Simulation summary

| formula | space group | theory | permittivity at 633 nm (ε1) | permittivity at 633 nm (ε2) |
|---|---|---|---|---|
| PtKGe2 | Cmcm | r²SCAN | -0.75 | 12 |
| Cu3Li4RbF12 | Im-3 | r²SCAN | 3.2 | 0.04 |